Computed values

## sillenite-type Bi12GeO20
r²SCAN results
avg. Bader charge (Bi): 1.89 e
avg. Bader charge (Ge): 2.38 e
avg. Bader charge (O): -1.25 e

## RhPd5Pt6 [Immm]
r²SCAN results
avg. Bader charge (Rh): 0.30 e
avg. Bader charge (Pd): 0.13 e
avg. Bader charge (Pt): -0.16 e

## CsKTl2Br4 [P2/m]
r2SCAN+rVV10 results
avg. Bader charge (Cs): 0.82 e
avg. Bader charge (K): 0.85 e
avg. Bader charge (Tl): 0.68 e
avg. Bader charge (Br): -0.76 e

## KCaPS4 [P21/m]
r2SCAN+rVV10 results
avg. Bader charge (K): 0.85 e
avg. Bader charge (Ca): 1.55 e
avg. Bader charge (P): 1.63 e
avg. Bader charge (S): -1.01 e

## AgCu3 [R-3m]
r²SCAN results
avg. Bader charge (Cu): 0.02 e
avg. Bader charge (Ag): -0.06 e

## CeP2O6F2 [P-3m1]
r2SCAN+rVV10 results
avg. Bader charge (Ce): 2.63 e
avg. Bader charge (P): 3.91 e
avg. Bader charge (O): -1.46 e
avg. Bader charge (F): -0.84 e

## Zn2Ba [C2/m]
r²SCAN results
avg. Bader charge (Ba): 1.19 e
avg. Bader charge (Zn): -0.59 e

## ZnPtPdLa [R3m]
r²SCAN results
avg. Bader charge (La): 1.61 e
avg. Bader charge (Pd): -0.73 e
avg. Bader charge (Pt): -1.21 e
avg. Bader charge (Zn): 0.33 e

## Sn6Rh2Ni [P21/c]
r²SCAN results
avg. Bader charge (Ni): -0.48 e
avg. Bader charge (Rh): -0.81 e
avg. Bader charge (Sn): 0.35 e

## BaSi2P2 [P42mc]
r²SCAN results
avg. Bader charge (Ba): 1.40 e
avg. Bader charge (Si): 0.99 e
avg. Bader charge (P): -1.69 e

## hexagonal tripotassium bismuthide [P63cm]
r2SCAN+rVV10 results
avg. Bader charge (K): 0.69 e
avg. Bader charge (Bi): -2.08 e

## AmKHP3O10 [P-1]
r²SCAN results
avg. Bader charge (K): 0.91 e
avg. Bader charge (Am): 2.29 e
avg. Bader charge (H): 0.67 e
avg. Bader charge (P): 3.87 e
avg. Bader charge (O): -1.55 e